Simulation summary

At the rSCAN level, Nb1 Se1 Si1 (P4/nmm) shows a density of states within about 0.2 eV of the Fermi energy of 0.397 states/eV per atom.
At the LDA level, Ga4 Hf1 Zn2 Zr1 (I4/mmm) shows a calculated band-gap energy of 0.00 eV.
At the r2SCAN level, Bi1 Mg1 Pb2 Sb1 (Cmc2<sub>1</sub>) shows a calculated lowest direct band-gap energy E<sub>dir</sub> of 0.452 eV.
According to MS1, GaSb (gallium(III) antimonide) (Pa-3) (+1.6% biaxial strain in the (111) plane, other dimensions held) has a calculated band-gap energy of 0.00 eV. Experiment gives unstrained GaSb (zincblende, F-43m) a band gap of 0.67 eV (300 K).
At the HSE06 level, Zn4AtI7 (Cm) shows a calculated band-gap energy of 2.41 eV.
At the HSE06 level, In1 Ir2 O7 Y1 (Imma) shows a density of states within about 0.4 eV of the Fermi energy of 0.143 states/eV per atom.
According to PBEsol, Au5In (P2/m) has a bulk modulus K of 152 GPa.
At the PBEsol level, Mg1 O2 Sn1 (Pmn2<sub>1</sub>) (on the lattice of CdSnO2) shows an average electron effective mass of 0.54 m0.